First-principles data

CoPd₅ (P6̄2m), 120° spiral spin structure / LDA / magnetic moment: 0.0 Bohr magnetons per atom
C₆H₃I₂NO₃ (P1̄) / r²SCAN / theoretical E_g: 1.9 eV
C₇H₆N₂ (P2₁), P = 1 GPa / sX-LDA / theoretical E_g (direct): 4.047 eV
BaScAlO4 (Imma) / WC / theoretical E_g: 2.4 eV
HgSiCl₆ (R3̄) / GGA-PBEsol / hole effective mass (harmonic mean over directions): 1.341 mₑ
AuAgS₄ (P2/c) / MGGAC / m_e*: 0.36 mₑ
GeTeF6 (R-3) / HSE / theoretical E_g: 2.3 eV
NpOs₂Si₂ (I4/mmm) / HSE / average volume per atom: 17 Å³ per atom
Cs₂AgSiBr₅Cl (I4mm) / HSE (remark: doubtful: this method may have relaxed the cell to another structure than the given one) / average volume per atom: 32 Å³ per atom
Co₇Pt (P6̄m2) / r²SCAN / magnetic moment: 1.6 Bohr magnetons per atom
Ba₂PtCuSb₂ (P6̄m2) / GGA-PBEsol / frequency of the lowest Γ-point optical mode (negative values denote imaginary frequencies): 38.86 cm^-1
Fe2Co3PtNi2 (Pmm2) / r²SCAN / unit-cell parameter a: 3.498 angstrom / lattice parameter b: 5.152 angstrom / unit-cell parameter c: 5.187 angstrom / volumetric mass density: 10.68 g/cm³ / mean NN distance: 2.502 angstrom
AgAlSe₂O₈ (C2/m) / HSE / theoretical E_g: 3.9 eV
CaBi2O6 (P-31m) / GGA-PBEsol / elastic constant C44: 39.30 GPa / Voigt-Reuss-Hill Poisson ratio ν_VRH: 0.298 / polycrystalline longitudinal sound velocity: 4.504 km s⁻¹ / transverse wave speed c_T in a polycrystalline solid: 2.414 km s⁻¹ / θ_D^el: 327.3 K
Ni₅Co₂Cu₄ (Cm) / GGA-PBEsol / average volume per atom: 11 Å³ per atom
Mo₂IrCo₅ (Amm2), sheared by +0.75% between the [010] and [100] axes / SCAN / magnetic moment: 0.5 Bohr magnetons per atom
Zr2Si (I4/mcm), +2.4% uniaxial strain along [110] / LDA / N(E) within ~0.2 eV of E_F: 0.529 states/eV per atom
SnCd5SeTe5 (Pm) / HSE / theoretical E_g (direct): 1.327 eV
TlAlPo2 (I4/mcm), +4.5% biaxial strain in the (001) plane, other dimensions held / HSEsol / onset of the high-absorption region (α ≥ 10/μm): 1.811 eV / reflectance at 589 nm: 35.66 % / refractive index at a wavelength of 589 nm: 3.839 / imaginary refractive index (589 nm): 0.672 / refractive index at a wavelength of 193 nm: 1.300 / imaginary refractive index (193 nm): 2.237
NiIrGe2 (P21/c), -1.5% biaxial strain in the (001) plane / GGA-PBEsol / N(E) within ~0.4 eV of E_F: 0.332 states/eV per atom / elastic strain energy: 4.840 meV per atom / mean in-plane stress (negative in compression): -3.604 GPa
YScInN₃ (Imm2), +0.75% axial strain in the [001] direction / MS2 / m_e*: 0.41 mₑ
WSn₃S₄Se₄ (Pm) / vdW-DF-cx / N(E) within ~0.4 eV of E_F: 0.228 states/eV per atom
Zn₃PrBi₂ (P3̄m1), +1.2% (0001) biaxial strain / HSE / N(E) within ~0.2 eV of E_F: 0.329 states/eV per atom / near-E_F spin polarization: 11.15 % / maximum spin magnetic moment on a single atom: 1.944 μ_B
SrPbPBr (Pmm2) / GW (G₀W₀@PBE) / theoretical E_g: 1.0 eV
MgSiO₃ post-perovskite (Cmcm) / HSE (remark: doubtful: it includes the strain energy of another functional's geometry) / ΔH_f: -2.7 eV atom⁻¹ [lab value: MgSiO3 (enstatite (orthorhombic), Pbca): formation enthalpy = -1546.8 kJ/mol (298.15 K)]
TaMo₂N₃ (R32) / HSE / average volume per atom: 10 Å³ per atom
TiTaSe₄ (C2/m) / r2SCAN+rVV10 / average volume per atom: 22 Å³ per atom
GaS (Pnnm) / HSE / theoretical E_g: 3.0 eV [lab value: GaS (P63/mmc): band gap = 2.5 eV]
Zr₅Au₃ (P4/mmm) / MACE-MPA-0 (machine-learned potential) (remark: without LO-TO splitting) / ω_max(Γ): 203 cm^-1
Ga₃AlNAs₃ (R3m) / HSE (remark: doubtful: it includes the strain energy of another functional's geometry) / ΔH_f: -0.3 eV atom⁻¹
NbZr3Se5Te3 (P3m1) / PBEsol+DMFT / maximum dynamically screened moment of a d shell in the paramagnetic state: 0.362 μ_B / largest equal-time local magnetic moment of any d shell: 1.747 μ_B / quasi-particle mass in units of the bare band mass: 1.195
C₁₂H₁₀N₂Te₂ (P1), P = 1.5 GPa / rVV10 / frequency of the lowest Γ-point optical mode (negative values denote imaginary frequencies): 46.66 cm^-1